1. SnGe5 in P21/m, (010) surface, 8.2 Å film, hydrogen-capped: DFT (LDA) conduction band minimum below the vacuum level 3.8 eV
2. SiGeO4 in Cmmm, (010) surface, 9.2 Å film: PBEsol+D3(BJ) conduction band minimum below the vacuum level 5.6 eV